| crystal | space group | system | functional | remark | result | expt. |
|---|---|---|---|---|---|---|
| rhombohedral BGaP₂ | No. 160 | - | revTPSS | - | calculated minimum direct energy gap 0.873 eV | - |
| rhombohedral Mg₂SSe₄Zn₃ | No. 160 | - | HSE | - | calculated minimum direct energy gap 2.709 eV | - |
| monoclinic Cs₂Hg₂Te₃ | No. 12 | - | B1WC | - | calculated minimum direct energy gap 1.023 eV | - |
| Zn4P6N12S | I-43m | - | PBE0 | - | calculated minimum direct energy gap 6.718 eV | - |
| Mg4SiGe3P2As6 | P1 | +1.5% uniaxial strain along [001] | HSE | - | calculated minimum direct energy gap 1.844 eV | - |
| Zr3Pd4Sb4 | I-42m | - | HSE | - | calculated minimum direct energy gap 1.373 eV | - |
| Sr3GeH2 | Cmcm | - | HSE | - | calculated minimum direct energy gap 0.773 eV | - |
| monoclinic Pb₅Se₆Zn | No. 12 | +1% uniaxial strain along [001] | r²SCAN | - | calculated minimum direct energy gap 0.997 eV | - |
| rhombohedral GaO₃Sb | No. 160 | on the lattice of SbAlO3 | vdW-DF-cx | - | calculated minimum direct energy gap 3.222 eV | - |
| Rb2WClI2Br3 | Fmm2 | +1% uniaxial strain along [100] | HSE | doubtful | calculated minimum direct energy gap 0.304 eV | - |
| orthorhombic GaN₄Y₃ | No. 44 | - | HSE | - | calculated minimum direct energy gap 1.484 eV | - |
| trigonal Cd₄Mg₄S₇Se | No. 156 | on the lattice of Mg4Zn4S7Se | Hartree-Fock | - | calculated minimum direct energy gap 9.683 eV | - |
| monoclinic C₄O₂Se₄ | No. 14 | +1.5% biaxial strain in the (010) plane | r2SCAN+D4 | - | calculated minimum direct energy gap 2.775 eV | - |
| triclinic C₆H₈B₂O₄ | No. 2 | - | GW (G0W0@r2SCAN) | - | calculated minimum direct energy gap 5.918 eV | - |
| HfTiS3Se | Cm | - | evGW@r2SCAN | - | calculated minimum direct energy gap 1.439 eV | - |
| triclinic C₈H₁₂S₄ | No. 2 | at 1 GPa | HSE06+D3 | - | calculated minimum direct energy gap 2.648 eV | - |
| tetragonal Hg₂InLiS₂Se₂ | No. 81 | +2% biaxial strain in the (001) plane | HSE | - | calculated minimum direct energy gap 1.471 eV | - |
| orthorhombic Bi₂GeO₅ | No. 36 | -2.4% uniaxial strain along [010] | BLYP | - | calculated minimum direct energy gap 2.728 eV | Bi2GeO5 (orthorhombic, Cmc21): optical gap 3.35 eV (powder, nanostructure, from absorption edge near 370 nm, nanosheet microflowers, UV-vis diffuse reflectance) |
| trigonal Ca₂O₃Zn | No. 164 | - | AM05 | - | calculated minimum direct energy gap 3.288 eV | - |
| triclinic C₁₁H₇AuIN | No. 2 | at 4 GPa | HSE03 | - | calculated minimum direct energy gap 2.821 eV | - |
| ZrAs2O6F2 | P-3m1 | -1.2% uniaxial strain along [0001] | GW (G0W0@HSE06) | - | calculated minimum direct energy gap 7.393 eV | - |
| monoclinic Mg₃Nb₂O₈ | No. 12 | -1% uniaxial strain along [100] | HSE | - | calculated minimum direct energy gap 6.075 eV; median ħω of optical transitions 10.00 eV | - |
| Tl6WO12 | R-3 | +2.25% shear strain between [11-20] and [0001] | GLLB-SC | - | calculated minimum direct energy gap 1.083 eV | - |
| Ba2HfGeO6 | P4/mmm | - | GW (G0W0@HSE06) | - | calculated minimum direct energy gap 5.602 eV; median ħω of optical transitions 12.07 eV | - |